r2SCAN+rVV10//rev-vdW-DF2 run on an adlayer of HCOO on Mo(111), 1.2 nm² cell (remark: the surface itself rearranges) finished: adsorbate formation energy, averaged over all adsorbates at 11.6/nm², with respect to H2O(g), CH4(g) and H2(g) = 1.06 eV
ωB97M-V//ωB97X-D3(BJ) run on gaseous SiF2(NCO), name: difluoro(isocyanato)silicon finished: Si 3s character of the vertically ionized orbital = 34 %, Si 3p character of the vertically ionized orbital = 31 %, F 2p character of the vertically ionized orbital = 13 %, N 2p character of the vertically ionized orbital = 9 %, O 2p character of the vertically ionized orbital = 4 %, residual weight of the vertically ionized orbital after projecting out the occupied free-atom shells = 6 %
HSE06-D3//r2SCAN+rVV10 run on MoOCl4 on an a-SiO2 slab with a surface density of 4.1 F per nm², not dissociated, surface concentration 0.69E14 cm-2 (remark: not checked against measurements; one small patch, and a learned potential made the glass; the surface is metastable, as it has a lower form; at best metastable, as a reacted form is lower in r2SCAN+rVV10) finished: electronic adsorption energy ΔE_ads, exothermic negative = -0.88 eV
PBE0-D3(BJ)//ωB97X-D3(BJ) run on reaction of Ni(CH2CHCH2)2 with Si2H6 to form Ni(CH2CHCH2)(SiH3) and SiH3CH2CHCH2 in the gas phase (remark: not checked against measurements) finished: reaction enthalpy ΔHr (298 K) = 105.3 kJ mol⁻¹
ωB97M-V//ωB97X-D3(BJ) run on gaseous Fe(CO)2(NO), name: dicarbonyl(nitrosyl)iron (remark: not checked against measurements; spin-contaminated) finished: IE_v = 7.64 eV, adiabatic ionization energy = 7.09 eV, VEA = 1.30 eV
ωB97M-V//ωB97X-D3(BJ) run on gas-phase dissociation Al(O)Me⁻ → AlMe + O⁻ (remark: not checked against measurements) finished: ΔE of dissociation at 0 K = 4.41 eV
transition-state theory on HSE06-D3(BJ)//r2SCAN+rVV10 run on amorphous TiO2 with 4.1 OH/nm², reaction O-H* + MoCl5 → O-MoCl4* + HCl at a full inhibitor layer of butanethiol (bound by BuSH + OH* → C4H9S* + H2O; 2.7 per nm²), less one molecule per cell,, surface cell area 1.46 nm², p = 10 Pa (remark: not checked against measurements; from a constrained structure, not a true saddle; one patch of a glass that a learned potential made; the true top may be higher; with estimated vibrations) finished: log10 of the rate constant from the adsorbed state in s⁻¹ at 400 °C = 1.8
CCSD(T)//ωB97X-D3(BJ) run on reaction RuF2(g) → RuF(g) + F(g) (remark: not checked against measurements) finished: bond strength (BDE, 0 K) = 5.34 eV
RPBE//rev-vdW-DF2 run on NH3* on Ru(0001) at an EtCp precoverage of 1.9 nm⁻², lateral cell area: 1.59 nm² (remark: the same calculation in rev-vdW-DF2 missed its lab check on clean surfaces; the clean surface's cell may differ in width) finished: adsorption energy difference from the bare surface (positive if weaker) = 0.48 eV
RPBE//r2SCAN+rVV10 run on H/Ge(001)-(2×1), reaction H* + H* → H2(g) (recombinative desorption) at neighbouring atoms of two dimers in one row (Ge-H and Ge-H), lateral cell area of 2.56 nm² (remark: r2SCAN+rVV10 missed its lab check on barriers) finished: reaction barrier = 1.40 eV, reverse activation barrier measured from the adsorbed final state = 0.10 eV
RPBE on r2SCAN geometries run on ruthenium in place of an zirconium atom in amorphous Ru50Zr50, arithmetic mean over sites (remark: the same calculation in r2SCAN missed its lab check; a learned potential made the glass; only 1 site gave a value; sites were chosen for an easy hop of the host's atom) finished: vacancy-hop activation energy relative to Zr self-diffusion (migration barrier difference minus binding energy) = 0.40 eV
r2SCAN on r2SCAN+rVV10 geometries run on a-Si:H with C_H = 10 at.% (simulation cell: H12Si108), one NH3 molecule (remark: not checked against measurements; a learned potential made the glass; in some cells counted from a lower form of the glass) finished: solution energy E_sol at the lowest-energy site (gas-phase reference, negative = bound, median over 5 simulation cells) = -0.97 eV
r2SCAN+rVV10 run on (Sr, Ge)-codoped w-GaN with Sr on 25% and Ge on 25% of cation sites, fully relaxed Ga24Sr12Ge12N48 supercell, one special quasi-random structure finished: average Bader charge of Ga = 1.62 e, average Bader charge of Sr = 1.46 e, average Bader charge of Ge = 1.99 e, average Bader charge of N = -1.67 e
DFT-r2SCAN run on amorphous InGaZnO4 (cooled at 3 K/ps), In atom (neighbours O at 2.05, 2.16, 2.18, 2.27 and 2.32 Å; H at 2.02 Å; nearest metal Ga at 3.06 Å; 2.02 Å from the defect) at interstitial H (charge 0; as H on metal; nearest metals In at 2.0 Å, Ga at 2.1 Å, Ga at 2.7 Å, Ga at 2.7 Å and In at 2.8 Å) (remark: a learned potential made the glass; the structure isn't a minimum in HSE06; this method's Ga and In couplings were 30 to 70% too small in two measured radicals; the isotropic part lacks core polarization; this form is never the stable one in HSE06) finished: isotropic part of the ¹¹⁵In hyperfine tensor = -235 MHz, ¹¹⁵In A-tensor principal value (smallest by absolute value) = -204 MHz, ¹¹⁵In hyperfine coupling tensor principal component (intermediate in magnitude) = -248 MHz, ¹¹⁵In hyperfine interaction along the principal axis of strongest coupling = -253 MHz
ωB97M-V/SMD//B3LYP-D4 run on the first transition state in the aqueous oxidation of the In-Sb bond of InCl2(H2O)-SbH2 (a cluster model of InSb) by H2O2, 3 further explicit waters, etchant at 1 mol/L, multistep oxidation; at this point: Sb-O forms, O-O breaks and 3 H transfers (remark: probably too high, as this functional overestimates saddles with a long O-O bond) finished: Wiberg bond order (WBO) of the indium–antimony bond to the leaving group = 0.90, IAO net charge q(In) of the central atom = 0.97 e, partial charge on the leaving antimony from intrinsic atomic orbital analysis = 0.35 e
PBEsol on r2SCAN+rVV10 geometries run on m-HfO2 (-111) slab in vacuum (P21/c, 6 cation layers), 2 substitutional Sc (surface-layer Hf site) and 1 V_O per 44 Å² supercell, clean slab (remark: the same calculation in r2SCAN+rVV10 missed its lab check) finished: segregation energy from the film's middle (negative if favorable) = -0.677 eV per Sc
RPBE//rev-vdW-DF2 run on CHC on Ni-terminated δ-Ni2Si(100), indexed with b < a < c (remark: the same calculation in rev-vdW-DF2 missed its lab check) finished: formation energy with CH4(g) and H2(g) as reference states = 3.79 eV
r2SCAN+rVV10 run on S substitutional at the O site of freestanding single-layer SnO (remark: the same atoms are lower as another defect; such values missed their lab check) finished: charge-state transition level (2+/+) referenced to the VBM = -0.76 eV, charge-state transition level (2+/+) under the CBM = 4.18 eV, charge-state transition energy E(+2/+1) on the absolute vacuum scale = -6.61 eV
DFT-r2SCAN run on Rh in Fm-3m, unsupported 1.76-nm-thick nanosheet with (111) faces, made, decomposed using atomic-sphere projections, conduction along [10-1] at 300 K, film of 8 atomic planes (remark: the relaxation wasn't fully converged; magnetic here, unlike the bulk, perhaps spuriously; its moments are unsure; functionals differ widely on its moments) finished: relative contribution of atomic layer 1 from the top to the ballistic conductance = 13.7 %, relative contribution of atomic layer 2 from the top to the ballistic conductance = 13.0 %, relative contribution of atomic layer 3 from the top to the ballistic conductance = 11.5 %, relative contribution of atomic layer 4 from the top to the ballistic conductance = 11.8 %
transition-state theory on HSE06-D3(BJ)//r2SCAN+rVV10 run on otherwise clean mixed-dimer InP(001)-(2×4) surface, reaction CH3* + H* → CH4(g) (recombinative desorption) at the two atoms of one dimer (In-CH3 and P-H), lateral cell area of 2.77 nm² (remark: r2SCAN+rVV10 missed its lab check on barriers) finished: base-10 logarithm of the barrier-crossing rate constant in s⁻¹ at 400 °C = 1.1, base-10 logarithm of the barrier-crossing rate constant in s⁻¹ at 550 °C = 3.2, base-10 logarithm of the barrier-crossing rate constant in s⁻¹ at 700 °C = 4.7
RPBE//rev-vdW-DF2 run on surface reaction AlH3I_ads + Cu_ads → AlH2I_ads + CuH_ads on Al-terminated θ-CuAl2(001) (remark: this method puts whole depositions too far uphill; the surface itself rearranges) finished: reaction energy for separately adsorbed reactants and products = -0.06 eV
ωB97X-D3(BJ) run on product complex of the gas-phase reaction Si(CH3)3(OCH3) + Si(OH)(NH2)3 → Si(CH3)3(OSi(NH2)3) + CH3OH, singlet; second reactant: a molecular model of a silanol on nitride; surface modeled: silicon nitride finished: ΔS(298 K, 1 bar) relative to separated reactants = -173.4 J/(mol K), net Hirshfeld charge on the first reactant moiety = -0.01 e
r2SCAN+rVV10 run on wurtzite AlN with Gd on 33.3% of the cation sites, stress-free, one quasi-random Al32Gd16N48 cell (remark: this method missed its lab check) finished: thickness-mode electromechanical coupling coefficient kt² = 10.2 %
DFT-HSE06 run on α-Al2O3 in R-3c, S_O defect, overall spin moment 1 μB when the defect charge is +3, 0 μB when it is +2, metastable arrangement when it is +2 (remark: it has rearranged away from the named sites; one charge is never the lowest (negative U); one vibration describes it poorly; such barriers missed their lab check, and real ones can be far lower) finished: Marcus barrier height for electron trapping at the defect with charge +3 = 1.71 eV, height of the crossing point above the initial-state minimum in the configuration coordinate diagram, hole capture at q = +2 = 0.00 eV, Eb (Marcus), hole capture, q = +2 = 0.02 eV
B2GP-PLYP-D3(BJ)//ωB97X-D3(BJ) run on gas-phase dissociative electron attachment e⁻ + VMe → V⁻ + CH3 (remark: not checked against measurements) finished: thermochemical reaction threshold ΔE(0 K) = 1.76 eV
harmonic transition-state theory on RPBE//rev-vdW-DF2 run on reaction Al(C2H5)3* → Al(C2H5)2* + C2H5* on Al/Ni-terminated NiAl(110) precovered with 3.2 C2H5 per nm², lateral cell area: 0.94 nm² (remark: the saddle has no imaginary mode on a rigid slab; may be too fast, as any rise to the separated fragments isn't counted) finished: log10(reaction probability per collision from the gas) at 300 °C, site blocking by the layer ignored = -20.0
r2SCAN+rVV10//rev-vdW-DF2 run on decomposition of surface-bound SiClF to SiF* and Cl* on Ru/Si-terminated CsCl-type RuSi (110) (remark: the same calculation in rev-vdW-DF2 missed its lab check) finished: forward barrier Ea,fwd, referenced to the adsorbed reactant = 0.64 eV
DFT-r2SCAN run on amorphous Ga-Zn oxide (Ga:Zn = 5:1), Ga atom (bonded to 5 O; 3.66 Å from the defect) at interstitial H (charge +1; as a hydroxyl; nearest metals Zn at 2.4 Å, Ga at 2.6 Å, Ga at 2.6 Å, Zn at 2.8 Å and Zn at 2.8 Å) (remark: such values missed their lab check; a learned potential made the glass; the sign means little, as η is near 1) finished: NQCC C_Q for Ga-71 = -7.8 MHz, quadrupolar asymmetry = 0.94
r2SCAN ΔSCF run on amorphous In-Ga-Zn oxide (In:Ga:Zn = 5:1:3), O atom (neighbours Zn at 1.84 Å (which has 4 O), In at 2.07 Å (5 O), In at 2.12 Å (5 O); 3.06 Å from the defect) at an O vacancy holding one H (charge +1; as H on metal; the missing O was bonded to 3 In and 1 Zn; nearest metals In at 1.9 Å, In at 2.5 Å, In at 2.5 Å, Zn at 2.6 Å and In at 3.3 Å) (remark: not checked against measurements; a learned potential made the glass; includes a lasting rearrangement of the glass; without the cell's charged background, about 0.2 eV higher per unit of positive charge) finished: O 1s chemical shift in binding energy, referenced to the average of all O sites in the defect-free film = -0.70 eV
r2SCAN with HSE06 band edges run on alpha-Si3N4, Na_Si defect, Wyckoff 6c, CN = 4 (N), d_avg = 1.74 Å (remark: such peaks were too low in GaN) finished: peak photon energy emitted if hole capture by the -2 charge state is radiative = 1.11 eV
harmonic transition-state theory on optB88-vdW//rev-vdW-DF2 run on dissociation of adsorbed CH3N(CH)CH2 into adsorbed CH3N(CH)CH and H on the Al/Rh-terminated RhAl(110) surface (remark: the same calculation in rev-vdW-DF2 missed its lab check on barriers) finished: log10 of the forward rate constant in s⁻¹ at 200 °C = 5.3, log10 of the forward rate constant in s⁻¹ at 300 °C = 6.6, log10 of the forward rate constant in s⁻¹ at 400 °C = 7.5, log10 of the reverse rate constant in s⁻¹ at 300 °C, per site at unit coverages = 8.5
r2SCAN + a Boltzmann size-effect model run on ZrIr in Cmcm, (011) surface orientation, in-plane transport direction orthogonal to [100], no grain boundaries, purely diffuse surface scattering (remark: not checked against measurements; its bulk resistivity comes from a calculation that missed its lab check) finished: thin-film resistivity at 295 K and 5 nm thickness = 92.9 micro-ohm cm, thin-film resistivity at 295 K and 10 nm thickness = 68.6 micro-ohm cm, thin-film resistivity at 295 K and 20 nm thickness = 54.9 micro-ohm cm